## ferrous selenate (FeSeO4) in Pmn21
DFT-HSE06 results
remark: not the ground state
theoretical band gap E_g: 2.81 eV

## Na2LiWO3F3 in R3
DFT-HSE06 results
theoretical band gap E_g: 5.69 eV

## LaIrRhSnP in P4/nmm, (100) facet, 8.2 Å film
HSE12 results
theoretical band gap E_g: 0.00 eV

## Zr2Ni4InGa in P-3m1, (10-10) facet, 10.8 Å film
DFT-HSE06 results
theoretical band gap E_g: 0.00 eV

## Sc2Ru3In in Cmmm
DFT-HSE06 results
theoretical band gap E_g: 0.00 eV

## CsZnTlF4 in Fmm2
DFT-HSE06 results
theoretical band gap E_g: 5.46 eV

## Hf4Se5S3 in Pm
rVV10 results
theoretical band gap E_g: 0.40 eV

## LaAg2Zn in R-3m
HSE12+SOC results
theoretical band gap E_g: 0.00 eV

## SnGeSb4Te8 in Pm, ultrathin sheet, 1 layer
HSE06+D3(BJ) results
theoretical band gap E_g: 0.44 eV

## Ti2TaFe in P4/mmm
optB86b-vdW results
theoretical band gap E_g: 0.00 eV

## ZrSn2Se6 in R-3
HSE06+D3 results
theoretical band gap E_g: 0.94 eV

## Ta8Ru in I4/mmm, (100) facet, 9.7 Å film
MS-B86bl results
theoretical band gap E_g: 0.00 eV

## Al3Ga2NP4 in P1
DFT-PBEsol results
theoretical band gap E_g: 1.45 eV

## NiSiO3 in C2/c, (001) surface, 7.3 Å film
PBEsol+DMFT results
remark: doubtful: the cells may differ in a second way, such as a distortion that only some of them made, so their differences needn't come from the stated change
theoretical band gap E_g: 5.01 eV

## Ca3RhIn3Ge2 in P-62m, (10-10) surface, 19.0 Å film
DFT-PBEsol results
theoretical band gap E_g: 0.00 eV

## ScSCl in Pmmn, sheet, 2 layers
rev-vdW-DF2 results
theoretical band gap E_g: 1.98 eV